DFT-PBEsol run on Mn-Fe-Ni compound MnFe2Ni3 (P2/m) finished: lattice parameter a = 4.318 Å, b = 2.461 Å, unit-cell parameter c = 6.078 Å, ρ = 8.809 g/cm^3, average distance from each atom to its closest neighbor = 2.448 Å, β angle of the conventional unit cell = 90.67 deg
DFT-PBE run on ZnTe (zinc telluride) finished: lattice parameter a = 6.180 Å, ρ = 5.431 g/cm^3, average distance from each atom to its closest neighbor = 2.676 Å, shortest interatomic distance d_min = 2.676 Å [lab value: a = 6.101 Å (zincblende, 298 K), density 5.636 g/cm³ (300 K)]
DFT-PBE run on rock-salt scandium mononitride(110) slab, 8.0 Å thick film finished: WF = 3.14 eV
MACE-MPA-0+D3(BJ) (machine-learned potential) run on Hf2SnGeO8 (Pm) finished: mean atomic volume = 11.2 A^3/atom
AM05 run on hafnium titanium tin sulfide HfTiSn2S8 (C2/m) finished: calculated energy gap between occupied and unoccupied states = 0.081 eV
DFT-PBEsol run on ordered Mg0.25Zn0.75S(11-20) slab (P3m1), 5.7 Å thick film finished: VBM depth below vacuum = 6.21 eV
DFT-PBE run on corundum-type In2O3 (R-3c), (0001) surface, 7.3 Å film finished: calculated band gap Eg = 1.59 eV [lab value: bulk In2O3 (corundum (α), R-3c): optical gap 3.7 eV]
DFT-PBEsol run on gallium scandium aluminum phosphide Ga3Sc2AlP6 (P31m) finished: mean atomic volume = 22.0 A^3/atom